ordered In0.25Ga0.75Te0.5S0.5 (space group Pm, No. 6); PET-OMAD-S+D3(BJ) (machine-learned potential); formation energy from the elements: -0.37 eV per atom
Ag1 Co2 Ni1 (space group I4/mmm, No. 139), substitutional Au impurity at the Co site, 1 of 18 replaced; DFT-r2SCAN; substitution energy E_sub: 0.03 eV
CuInSTe (space group Cc); DFT-PBEsol; bulk modulus B: 62 GPa
Ni2 Si3 Zr2 (space group P2_1/m, No. 11), substitutional Hf impurity at the Zr site (9-fold site), 1 of 8 replaced; BEEF-vdW; average DOS within approximately ±0.4 eV of the Fermi level: 0.469 states/eV per atom